First-principles data

Crystal; System; Method; Remark; Result
the reaction CH3CHC* → CH2CHC* + H* on Al/Cu-terminated η2-CuAl(001) (axes b < c < a); -; rev-vdW-DF2; not checked against measurements; reaction energy at infinite separation of the adsorbed species 0.24 eV
reaction Al(CH3CH(CH2)CH3)I* → AlI* + CH3CH(CH2)CH3* on Al/Cu-terminated θ-CuAl2(101); -; optB88-vdW//rev-vdW-DF2; this method puts whole depositions too far uphill; reaction energy at infinite separation of the adsorbed species 0.23 eV
Ta–Br bond cleavage in TaBr* on Al-terminated Al3Ta(110) precovered to 2.9 I per nm²; surface cell area 1.4 nm²; RPBE//rev-vdW-DF2; "this method puts whole depositions too far uphill; an adsorbed state may be short-lived"; reaction energy at infinite separation of the adsorbed species 0.06 eV
the reaction HCOOH* → CHOH* + O* on Ru(0001) precovered with 0.6 cymene per nm²; 1.59 nm² cell, cymene: p-cymene; RPBE//rev-vdW-DF2; "not checked against measurements; an adsorbed state may be short-lived"; reaction energy at infinite separation of the adsorbed species -0.17 eV
bare zinc-blende ZnS(110); "etch step (*Cl)(*SH)2ZnCl → the surface without it + ZnCl2(g) (ZnCl2 leaving; once the site has reacted with 2 HCl), 1.22 nm² surface cell"; r2SCAN+rVV10; not checked against measurements; ΔE to the separated products 1.24 eV
amorphous phase of Ta2O5; reaction Ta-O + H2S → Ta-SH + H-O of one molecule with one Ta-O bond, one bond chosen as representative, 2.02 Å long, coordination 6 O at the attacked Ta and 2 Ta at the leaving O, angle at that O 167°; rev-vdW-DF2 on r2SCAN+rVV10 geometries; "the same calculation in r2SCAN+rVV10 missed its lab check on reaction energies; a learned potential made the glass; other bonds change too; the search is unsure in glasses with a metal; the attacked bond doesn't fully break"; E(product) − E(empty glass) − E(free molecule) 0.99 eV
surface reaction HfNF(ads) → HfN(ads) + F(ads) on HfN(100) with mixed Hf/N termination; -; optB88-vdW//rev-vdW-DF2; this method puts whole depositions too far uphill; reaction energy at infinite separation of the adsorbed species 0.39 eV
reaction MoCp(NO)* → Mo(NO)* + (Cp)* on Mo(111); -; rev-vdW-DF2; this method puts whole depositions too far uphill; reaction energy at infinite separation of the adsorbed species -0.02 eV